Computed values

Compound	Symmetry	System	Theory	Remark	Result
(11-20)-oriented SrCaSi4 surface	P-3m1	7.8 Å thick film	BEEF-vdW	-	density of states N(E) averaged over approximately EF ± 0.2 eV 0.347 states/eV per atom
MnCoPd3Ni3	P4mm	Ti-for-Mn substitution, 1/4 substitution	PBEsol	-	density of states N(E) averaged over approximately EF ± 0.4 eV 1.163 states/eV per atom; degree of spin polarisation around EF -47.73 %; total spin magnetic moment of the cell 27.5 μ_B; largest local magnetic moment (spin contribution) 3.459 μ_B
Ni2Cu4Al9	P-3m1	neutral Ni interstitial, 45-atom cell	r²SCAN	-	largest atomic shift in the host crystal 2.848 angstrom
SiGe	C2	neutral Ge vacancy (site 3 of 3), 30-atom supercell, Ge-rich conditions	optB88-vdW	doubtful: it includes the strain energy of another functional's geometry	ΔEf 2.79 eV
MnCo2Ga3	P4/mmm	neutral Mn vacancy, 24-site supercell	PBEsol	-	density of states N(E) averaged over approximately EF ± 0.4 eV 0.569 states/eV per atom; degree of spin polarisation around EF -10.93 %; total spin magnetic moment of the cell 6.503 μ_B; largest local magnetic moment (spin contribution) 2.424 μ_B
Sc2RuIn	P4/mmm	-	v2-sregTM	doubtful	mean Fermi speed 5.573 10⁵ m/s
IrCuAl6	P4/mmm	Mn-for-Cu substitution, 1/4 substitution	HSE06	doubtful	substitution energy E_sub -0.30 eV
Cd5ZnSe5Te	P3	neutral Cd vacancy (site 1 of 3), 36-atom simulation cell, with respect to the elemental phases	PBEsol	-	ΔEf 2.86 eV
Ta3TiVC5	R3m	neutral vanadium vacancy, 40-atom simulation cell, with respect to the elemental phases	r²SCAN	-	ΔEf 4.53 eV
Cr2Se2ClI	Pmm2	Br substituting for I, 1 in 4	r2SCAN+rVV10	-	cell parameter a 3.626 angstrom; lattice parameter b 5.024 angstrom; unit-cell edge length c 7.922 angstrom; mean dopant–neighbour distance over the 2 closest atoms 2.505 angstrom; relative change in volume per atom -1.163 %
NbIr	Pmma	Hf-for-Nb substitution (site 1 of 2), 1/12 substitution	r2SCAN+SOC	-	density of states N(E) averaged over approximately EF ± 0.4 eV 0.854 states/eV per atom
(100)-oriented H2MnOCl2 surface	Pnma	8.9 Å thick film	HSE06	doubtful: the result may have an error that comes from the set-up or the analysis	largest local magnetic moment (spin contribution) 4.442 μ_B
(10-10)-oriented TiNi2Si6 surface	P-3m1	12.8 Å thick film	PBEsol	-	calculated electronic band gap 0.00 eV
CaZr3N4	P63/mmc	neutral Ca vacancy, 48-atom cell	HSEsol	-	density of states N(E) averaged over approximately EF ± 0.4 eV 0.174 states/eV per atom
M-fergusonite lutetium niobate	-	Dy-for-Lu substitution, 25% Dy doping	DSH	doubtful	calculated width of the largest electronic gap close to EF 6.207 eV
Ag2Au6Al	Immm	-	r2SCAN+SOC	doubtful: the cell and its end members may not have kept one structure	energy of mixing ΔE_mix (reference states: Ag8Al and Au8Al, both in space group I4/mmm) -44.72 meV atom⁻¹